DFT results

Q: What does r2SCAN+rVV10 on rescaled r2SCAN geometries give for interstitial carbon in cubic columbium (space group No. 229) (preferred site, C with 6 Nb nearest neighbors, CH<sub>4</sub> as C source and H<sub>2</sub> as by-product) (remark: the same calculation in r2SCAN missed its lab check on heats of solution)?
A: The solution energy (without zero-point energy) is 0.16 eV and the solution energy (with zero-point energy from r2SCAN) is -0.40 eV.

Q: What does RPBE on r2SCAN geometries give for an excess Rh atom in non-crystalline Ti<sub>47</sub>N<sub>33</sub>O<sub>20</sub> (initial guess: largest voids, structure relaxed, mean across sites) (remark: not checked against measurements; a learned potential made the glass; the glass settled further at some sites)?
A: The solution energy (against bulk Rh) is 1.27 eV.

Q: What does PBEsol on r2SCAN geometries give for an interstitial Rh impurity in hydrogenated silicon nitride dielectric (amorphous SiN:H, [H] = 20 at.%) (charge state +2, E<sub>F</sub> at midgap, averaged over the lowest-energy site of each cell) (remark: not checked against measurements; the glass is a bond-switching model; the glass settled further in some cells; the guest binds to a flaw of the glass in some cells)?
A: The solution energy (against bulk Rh) is 3.61 eV and the solution energy (against a free Rh atom) is -3.06 eV.

Q: What does DD-PBE0 on r2SCAN geometries give for Y interstitial in hydrogenated amorphous silicon carbonitride (a-SiCN:H, 39 at.% H) (charge 0 e, most stable site in each amorphous cell, cell-averaged) (remark: not checked against measurements; the glass is a bond-switching model; the glass settled further in some cells)?
A: The solution energy (against a free Y atom) is -3.81 eV.

Q: What does r2SCAN meta-GGA give for interstitial boron in orthorhombic nickel monosilicide (space group No. 62) (B in its ground-state site, adjacent to 4 Si and 6 Ni, alpha-rhombohedral boron as the reference state) (remark: not checked against measurements)?
A: The solution energy (without zero-point energy) is 2.14 eV.

Q: What does r2SCAN+rVV10 on rescaled r2SCAN geometries give for Cl bound to the Zr vacancy in cubic zirconium(III) nitride (space group No. 225) (6 N and 4 Zr around Cl, counting Zr vacancy formation relative to pure Zr, Cl supplied by HCl with loss of H<sub>2</sub>) (remark: not checked against measurements)?
A: The solution energy (without zero-point energy) is 6.40 eV and the solution energy (with zero-point energy from r2SCAN) is 6.41 eV.

Q: What does PBEsol on r2SCAN geometries give for Cu on Ti's site in Ti2AlN (space group P63/mmc) (remark: not checked against measurements)?
A: The solution energy (against bulk Cu and bulk Ti) is 3.07 eV.

Q: What does RPBE on r2SCAN geometries give for Na on Si's site in WSi2 (space group I4/mmm) (rich limits set by the pure elements or spontaneous vacancies, ignoring other compounds) (remark: not checked against measurements; may not be converged with the cell's size)?
A: The solution energy (W-rich, Na from bulk Na) is 2.90 eV and the solution energy (Si-rich, Na from bulk Na) is 3.36 eV.